Computed values

PBEsol+DMFT gives the Cr1 F4 Na2(010) surface in P21/c, #14 (film thickness 9.4 Å) a largest lasting magnetic moment of any d shell in the paramagnetic regime of 3.922 μB and a highest instantaneous on-site magnetic moment of the d electrons of 3.950 μB. PBEsol+DMFT predicts that a film with its surfaces parallel to the (0001) planes of Au3 Mn1 (~9 Å thick) (remark: not the ground state) has a largest lasting magnetic moment of any d shell in the paramagnetic regime of 4.009 μB and a highest instantaneous on-site magnetic moment of the d electrons of 4.073 μB. PBEsol+DMFT gives a film with its surfaces parallel to the (10-10) planes of Al1 Co3 Sc2 (thickness t ≈ 9 Å (ordered-cell indices)) a largest lasting magnetic moment of any d shell in the paramagnetic regime of 0.635 μB, a highest instantaneous on-site magnetic moment of the d electrons of 1.468 μB and a quasi-particle mass in units of the bare band mass of 1.517. PBEsol+DMFT gives S5 Se5 Sn4 V1 in P3m1, #156 a largest lasting magnetic moment of any d shell in the paramagnetic regime of 1.443 μB and a highest instantaneous on-site magnetic moment of the d electrons of 2.135 μB.